First-principles data

Calculations on a Zn_Al center (site 1 of 6) in Ta2NbWAl12 (space group Pmmm, orthorhombic) (1 in 24) with DFT (PBEsol) yield a substitution energy of -0.1 eV. With hybrid DFT (HSE06), we obtain for ordered GaSe0.625S0.375 (space group P3m1, trigonal) a computed widest gap near the Fermi level of 1.915 eV and a computed gap between filled and empty levels of 1.915 eV. With DFT (PBE), we obtain for a (010)-oriented LiAg3Pd2H4 surface (space group Amm2, orthorhombic) (4.6 Å film) a surface energy of 0.5 J/m². With DFT (PBE), we obtain for Pb4O2SeTe (space group P2/m) a density of 9.021 g/cm³, a mean distance to the nearest neighbour of 2.798 Å, a lattice constant a of 7.063 Å, a lattice constant b of 4.101 Å, a lattice constant c of 7.183 Å and a β of the conventional cell of 109.2 °. Calculations on a sheet of PdNb2S3Se3 (space group Cm) (1 layer) with PBE+D3(BJ) yield a computed band gap of 0.0 eV. With PBEsol+D3(BJ), we obtain for SiGe3O8 (space group P2) (remark: doubtful: it includes the strain energy of another functional's geometry) an energy of mixing from GeO2 and SiO2 in the Pbcn structure of 11.71 meV/atom. In the lab, GaSe (phase not stated) shows a formation enthalpy of -35 kcal/mol (298 K, combustion calorimetry). With DFT (LDA), we obtain for γ-GaSe (space group R3m) (remark: doubtful: it includes the strain energy of another functional's geometry) an energy of formation of -0.5 eV per atom. With DFT (PBEsol), we obtain for the (110) surface of Li2MgTl (space group Fm-3m) (9.4 Å film) a work function of 3.6 eV.